Simulation summary

DFT-PBE gives the (100) surface plane of orthorhombic MgSiN$_2$ (Pna2$_1$, orthorhombic) (film thickness 8.0 Å) a conduction band minimum below the vacuum level of 2.7 eV. DFT-PBE predicts that the (11-20) surface plane of trigonal MgZn$_3$S$_2$Se$_2$ (P3m1, trigonal) (film thickness 8.0 Å) has a conduction band minimum below the vacuum level of 3.6 eV. PBE+D2 gives the (110) surface plane of tetragonal Li$_4$NH (I4$_1$/a, tetragonal) (film thickness 8.5 Å) a conduction band minimum below the vacuum level of 1.6 eV. DFT-PBE gives the (010) surface of Be3ZnO4 (Amm2) (6.8 Å film) a conduction band minimum below the vacuum level of 3.9 eV.